Within BEEF-vdW on rev-vdW-DF2 geometries, an ordered monolayer of the thiol C11H22S (R-SH → RS* + ½ H2, R = undec-10-enyl) on bare Ru(0001) (4.54 molecules per nm², 2 per cell) (remark: this kind of calculation missed its lab check; such changes were mostly too negative) is found to have a change in work function after coating (Δφ) of -1.49 eV.

Acetone adsorbed on bare Cu(111) (0.88 nm² cell, gas at 10 Pa) was studied in transition-state theory on optB88-vdW//r²SCAN+rVV10 (remark: not checked against measurements), where its log10 θ_eq of the intact molecule at 250 °C, neglecting reactions equals -7.3.

the gas-phase dissociative electron attachment e⁻ + AlCl2(dmp) → AlCl(dmp)⁻ + Cl (dmp: 3-dimethylaminopropyl) was studied in ωB97M-V//ωB97X-D3(BJ) (remark: not checked against measurements), where its reaction threshold energy from thermochemistry at 0 K equals 4.68 eV.

Within DFT-HSE06, La on Hf's site next to a vacancy of O in monoclinic HfO2 (space group P21/c) (charge -2, spin 1/2, on the O site with 3 Hf at a mean 2.08 Å, about C1 symmetry, nucleus: O with 3 Hf at 2.05 to 2.10 Å, 3.7 Å from the atom with the most spin) is found to have a PAW-sphere p spin population of the atom of 0.017 electrons.

Within r²SCAN+rVV10, an inhibitor layer of butanethiol (bound by BuSH + OH* → C4H9S* + H2O) on Si(100)-(2×1):OH,H (one pair per dimer, OH confined to one side of the dimer row) (1.18 nm² cell) (remark: this method missed its lab check on layers' densities and losses; this layer may not form) is found to have a reaction energy per added molecule from 0 to 0.8 per nm² of -0.21 eV, a reaction energy per added molecule from 0.8 to 1.7 per nm² of -0.22 eV, a reaction energy per added molecule from 1.7 to 2.5 per nm² of -0.08 eV and a reaction energy per added molecule from 2.5 to 3.4 per nm² of -0.10 eV.

Within scalar-relativistic CCSD(T), an isolated Cl⁰–Mn⁰ atom pair (lowest electronic state found, relative to the separate atoms) (remark: not checked against measurements) is found to have a pair interaction energy at an interatomic distance of 0.5 Å of 852.0 eV, a pair interaction energy at an interatomic distance of 0.6 Å of 498.2 eV, a pair interaction energy at an interatomic distance of 0.7 Å of 293.3 eV, a pair interaction energy at an interatomic distance of 0.8 Å of 169.3 eV, a pair interaction energy at an interatomic distance of 0.9 Å of 102.3 eV and a pair interaction energy at an interatomic distance of 1 Å of 66.04 eV.

Within r²SCAN+rVV10, the reaction Al* + 3 F* + 2 NMe3(g) → Al vacancy + AlF3(NMe3)2(g) at a top Al atom (originally bonded to 5 F) on α-AlF₃(011̄2), five-coordinated site (1.92 nm² cell) (remark: not checked against measurements) is found to have an overall reaction energy per atom removed of 2.48 eV.

A magnesium-on-carbon substitution in 4H-SiC (4H polytype, quasi-cubic (k) C site, charge +4, Mg relaxed off the site, like an interstitial beside a vacancy, no free-carrier scattering, 1e20 defects/cm³) was studied in HSE06 (partly with r²SCAN force constants) + T-matrix and Boltzmann transport (remark: the same calculation in r2SCAN missed its lab check on dopants that give free carriers; the defect's scattering is probably a little low; from a small supercell, whose images affect the defect strongly; rough, as an atom is too loosely held to be harmonic), where its average rate of phonon scattering by defects at 2 THz equals 4.4 ns⁻¹, its average rate of phonon scattering by defects at 3 THz equals 13 ns⁻¹, its average rate of phonon scattering by defects at 4 THz equals 13 ns⁻¹, its average rate of phonon scattering by defects at 6 THz equals 150 ns⁻¹, its average rate of phonon scattering by defects at 8 THz equals 190 ns⁻¹ and its average rate of phonon scattering by defects at 12 THz equals 210 ns⁻¹.

Y–Sc co-doped polar o-phase HfO₂ (Pca2_1) with Y on 6.25% and Sc on 6.25% of cation sites, compensated by vacancies on 3.12% of O sites (stress-free, one quasi-random Hf28Y2Sc2O62 cell, single domain, axis 1 the long one and 3 along the polarization as counted from fluorite) was studied in DFT-HSE06 (remark: not checked against measurements), where its stiffness matrix element C44 equals 83 GPa, its stiffness matrix element C55 equals 72 GPa and its stiffness matrix element C66 equals 108 GPa.

Within B3LYP-D4/C-PCM, the first intermediate (IM1) of the aqueous Ti(OH)₃-OTi(OH)₃ + H₃PO₄ reaction (Ti–O cleavage, TiO₂ cluster model) (3 further explicit waters, etchant at 1 mol/L, a path on which the metal first binds the new group; at this point: with the bond whole and a new group other than water on the metal) is found to have an interatomic distance r(Ti-O) for the bond to the departing group of 1.917 angstrom.

gaseous Si2H5 (name: disilanyl radical) was studied in binary-encounter-Bethe (BEB) theory on Hartree-Fock orbitals with an ωB97M-V threshold (remark: not checked against measurements), where its ⟨σ_ion v⟩ for Maxwellian electrons at kT_e = 2 eV equals 4.4e-16 m³/s, its ⟨σ_ion v⟩ for Maxwellian electrons at kT_e = 3 eV equals 2.9e-15 m³/s, its ⟨σ_ion v⟩ for Maxwellian electrons at kT_e = 5 eV equals 1.6e-14 m³/s and its ⟨σ_ion v⟩ for Maxwellian electrons at kT_e = 10 eV equals 7.4e-14 m³/s.

Within harmonic transition-state theory on rev-vdW-DF2, *PF₃ → *PF₂ + *F on the Al/Ir-terminated IrAl(110) facet (remark: this method missed its lab check on barriers; no saddle, as the path falls straight to the products) is found to have a log10 of the forward rate constant in s⁻¹ at 200 °C of 10.6, a log10 of the forward rate constant in s⁻¹ at 300 °C of 10.9, a log10 of the forward rate constant in s⁻¹ at 400 °C of 11.2, a log10 of the reverse rate constant in s⁻¹ at 300 °C, per site at unit coverages of 9.3 and a log10 of the reaction probability per incident gas molecule at 300 °C of 0.0.

the solution-phase oxidation by HO₂⁻ of the Si–Si linkage in SiH₂F–SiH₃ (a cluster mimicking silicon, with water as solvent) (3 further explicit waters, etchant at 1 mol/L, an alternative to the lowest path found, multistep oxidation) was studied in DLPNO-CCSD(T)/CBS//B3LYP-D4 plus ωB97M-V/SMD solvation (remark: this method missed its lab check; rough, as a constrained structure stands in for a saddle), where its Δ‡G at 25 °C (greatest increase from the reactants or any preceding local minimum) equals 32.0 kJ mol⁻¹.

an isolated pair of neutral Mg and Se atoms (lowest electronic state found, head-on collision, by centre-of-mass energy) was studied in scalar-relativistic PBE0 (remark: not checked against measurements), where its internuclear separation at closest approach for E = 1000 eV equals 0.4675 angstrom and its internuclear separation at closest approach for E = 3000 eV equals 0.3087 angstrom.

Within DFT-HSE06, an N vacancy with added 2 H near the interface of Si3N4 on Si(001) (0.1 Å into the Si from interface 1) (remark: one site in one model) is found to have a total spin magnetization in charge state -1 of 0.00 μB.

Within DFT-r2SCAN, the oxygen self-interstitial in quartz (SiO₂) (space group P3₂21) (charge +1, C1 symmetry, atom: the defect's O, with 1 O and 1 Si as neighbours) is found to have an Einstein wavenumber ν̃_E in the stiffest direction with the remaining atoms held fixed of 884 cm⁻¹, an Einstein wavenumber along the intermediate principal axis (all other atoms fixed) of 538 cm⁻¹ and an Einstein wavenumber along the softest principal axis (all other atoms fixed) of 212 cm⁻¹.

Within ωB97X-D3(BJ), the encounter complex for gas-phase conversion of AlCl₃ and Si₂H₆ into AlHCl₂ and SiH₃SiH₂Cl by ligand exchange (singlet) is found to have a scissile Al–Cl bond distance of 2.09 angstrom, a Mayer bond index of the Al-Cl bond that the reaction cleaves of 1.17, a scissile Si–H bond distance of 1.52 angstrom, a Mayer bond index of the Si-H bond that the reaction cleaves of 0.68, an Al-H internuclear distance for the bond formed in going from reactants to products of 1.85 angstrom and an Al-H Mayer bond order (bond formed by the reaction) of 0.27.

Within r²SCAN with HSE06 band edges, an arsenic-on-nitrogen substitution in ordered In₀.₁₂₅Al₀.₈₇₅N (space group Cm) (an ordered alloy, on the 2a site with 4 Al neighbours at a mean 1.94 Å, with chemical potentials relative to the elements of -0.78 eV for As and -0.2 eV for N) (remark: an unsure finite-size correction; not checked against measurements) is found to have a defect formation energy at the valence band maximum (q = +6) of 2.66 eV, a defect formation energy at the valence band maximum (q = +5) of 3.04 eV, a defect formation energy at the valence band maximum (q = +4) of 3.36 eV and a defect formation energy at the valence band maximum (q = +3) of 2.78 eV.

Within DFT-PBEsol, Sc-doped polar orthorhombic Hf₀.₅Zr₀.₅O₂ (Pca2₁) with Sc on 6.25% of cation sites and charge-compensating vacancies on 1.56% of O sites (stress-free, one quasi-random Hf15Zr15Sc2O63 cell, single domain, axis 1 the long one and 3 along the polarization as counted from fluorite) (remark: not checked against measurements) is found to have a stiffness matrix element C11 of 365 GPa, a stiffness matrix element C22 of 377 GPa, a stiffness matrix element C33 of 376 GPa, a stiffness matrix element C23 of 128 GPa, a stiffness matrix element C13 of 115 GPa and a stiffness matrix element C12 of 147 GPa.

an isolated pair of neutral Se and Ta atoms (lowest electronic state found) was studied in scalar-relativistic r²SCAN, where its HOMO level at 0.35 Å separation equals -2.43 eV, its HOMO level at 0.4 Å separation equals -2.18 eV, its HOMO level at 0.45 Å separation equals -2.00 eV, its HOMO level at 0.5 Å separation equals -2.36 eV, its HOMO level at 0.6 Å separation equals -3.82 eV and its HOMO level at 0.7 Å separation equals -3.77 eV.

the dissociation of adsorbed CH₃C(CH₂)CH₂ into adsorbed CH₃C(CH)CH₂ and H on Mo(110) was studied in r²SCAN+rVV10//rev-vdW-DF2 (remark: not checked against measurements), where its energy of reaction with all species adsorbed separately equals -0.41 eV.

the aqueous conversion of [Mn(SO4)(H2O)5] (octahedral, sextet, ligand bound by 1 sulfuryl O) to [Mn(SO4)(H2O)4] (trigonal bipyramidal, sextet, ligand bound by 1 sulfuryl O) (balanced by liquid water; ligand, in any protonation state: sulfate) was studied in ωB97M-V/SMD//B3LYP-D4 with no outer waters (remark: not checked against measurements), where its ΔG°(25 °C) equals 17.5 kJ mol⁻¹.

a slab model of the orthorhombic Pca21 ZrO₂ (111) surface (free-standing, 5 cation layers) (polar axis c, with 1 × (OH⁻ added on the positive face and H⁺ added on the negative face) per 46 Å² cell) was studied in r²SCAN+rVV10 (remark: not checked against measurements), where its relative change in interlayer spacing from the bulk value for cation layers 1 and 2 (layer 1 at the positive face of the polarisation) equals 0.3 %, its relative change in interlayer spacing from the bulk value for cation layers 2 and 3 (layer 1 at the positive face of the polarisation) equals -0.3 %, its relative change in interlayer spacing from the bulk value for cation layers 3 and 4 (layer 1 at the positive face of the polarisation) equals 0.1 % and its relative change in interlayer spacing from the bulk value for cation layers 4 and 5 (layer 1 at the positive face of the polarisation) equals -0.4 %.

the fcc Ir(111)/NaCl-type TaC(001) (4 atomic layers)/fcc Ir(111) stack (listed from the bottom up, matched at 15:10:15 surface cells, strained by up to 2.4%, each crystal's close-packed rows turned from the last one's by 4° then 4°, the two leads aligned) was studied in DFT-r2SCAN (remark: this method missed its lab check; an idealized interface), where its work of adhesion (W_adh) of the TaC interlayer to the lower Ir equals 2.89 J/m² and its thermodynamic work of adhesion, upper iridium on TaC equals 2.65 J/m².